Computed values

rhombohedral Pb$_{6}$SnS$_{7}$ (lead tin sulfide) (space group R$\bar{3}$), [11$\bar{2}$0] axis strained uniaxially by -1% by GGA-PBE => E(ε) − E(0) 0.542 meV/atom, uniaxial tensile stress (negative in compression) -0.632 GPa
hexagonal SiO$_{2}$ (silicon dioxide) (space group P6$_{2}$22), biaxially strained by +1% in the (10$\bar{1}$0) plane by DFT-LDA => E(ε) − E(0) 1.570 meV/atom, half-trace of the in-plane stress tensor (compression negative) 1.881 GPa
WS$_{2}$ (tungsten disulphide), freestanding sheet, in-plane ε$_{xx}$ = ε$_{yy}$ = +2% by GFN1-xTB (tight binding) => E(ε) − E(0) 9.964 meV/atom, average in-plane stress (tensile positive) 2.585 N/m
W3Mn3Pt2 (space group P-6m2), -1.5% biaxial strain in the (11-20) plane by PET-OMat-S (machine-learned potential) => E(ε) − E(0) 8.821 meV/atom, half-trace of the in-plane stress tensor (compression negative) -6.913 GPa